First-principles data

| crystal | case | functional | remark | log10 of the equilibrium fractional coverage by the intact molecule, ignoring reactions (250 °C) |
|---|---|---|---|---|
| methylated amorphous SiO2 with 2.8 Si-CH3/nm² and 1.4 OH/nm² (model of SiOCH) | bis(diethylamino)silane adsorbed on a full inhibitor layer of (dimethylamino)trimethylsilane (bound by SiMe3(NMe2) + H* → SiC3H9* + C2H7N; 0.7 per nm²), 1.45 nm² surface unit cell, gas-phase pressure of 10 Pa | transition-state theory on optB88-vdW//r2SCAN+rVV10 | not checked against measurements; one patch of a glass that a learned potential made; the slab may have a lower form; with estimated vibrations | -5.4 |